ZrWIr6 in P-6m2 (on the lattice of TaWIr6) was studied in r²SCAN, where its resistivity at 300 K equals 10.0 μΩ cm. trigonal barium disilicide (-2.25% biaxial strain parallel to (11-20), zero out-of-plane strain) was studied in r²SCAN, where its resistivity at 300 K equals 27.3 μΩ cm. Au₂In₃Sb in P-4m2 was studied in r²SCAN, where its resistivity at 300 K equals 24.8 μΩ cm. Within PBEsol, Mo4Al3 in I4/mmm is found to have a resistivity at 300 K of 57.9 μΩ cm. MoN₂Ti in P-6 was studied in r²SCAN, where its resistivity at 300 K equals 33.2 μΩ cm. Ti₂W in P-3m1 was studied in r²SCAN, where its resistivity at 300 K equals 44.2 μΩ cm. Ru₂W in P6₃/mmc was studied in r²SCAN, where its resistivity at 300 K equals 18.8 μΩ cm. Within PBEsol, BaCu₂P₂ in I4/mmm is found to have a resistivity at 300 K of 26.8 μΩ cm. In₃NiPd in P3m1 was studied in r²SCAN, where its resistivity at 300 K equals 8.1 μΩ cm. Within r²SCAN, In in I4/mmm is found to have a resistivity at 300 K of 10.5 μΩ cm. When it is measured, the resistivity is 8.33 μΩ cm (273 K, printed as conductivity). AlCaMgSi₂ in I-4m2 was studied in r²SCAN, where its resistivity at 300 K equals 27.9 μΩ cm. Ca2LaAl9 in R-3m was studied in r²SCAN, where its resistivity at 300 K equals 33.0 μΩ cm. CaNi₂Ti in P4/mmm was studied in r²SCAN, where its resistivity at 300 K equals 19.6 μΩ cm. ordered Mg₀.₅Cd₀.₅Cu in Fm-3m was studied in r²SCAN, where its resistivity at 300 K equals 4.5 μΩ cm. Al₈La₃Sr in P3m1 was studied in r²SCAN, where its resistivity at 300 K equals 67.0 μΩ cm. Within r²SCAN, Pd₂ScY in Fm-3m is found to have a resistivity at 300 K of 12.8 μΩ cm.